Calculated properties

At the DFT-PBE level, the (10-10) face of Na2LiGa3S3Se3 (P31m) (film 11.1 angstroms in thickness) (remark: doubtful: the cells may differ in a second way, such as a distortion that only some of them made, so their differences needn't come from the stated change) shows a specific surface energy of -0.15 J m-2.
According to r2SCAN+D3(BJ), the (0 0 1) face of Mg2Ag (I4/mmm) (film 5.0 angstroms in thickness) (remark: doubtful: the k-mesh, or the interpolation on it, may be too coarse) has a D(E) averaged from about 0.2 eV below to about 0.2 eV above EF of 0.421 states/eV per atom.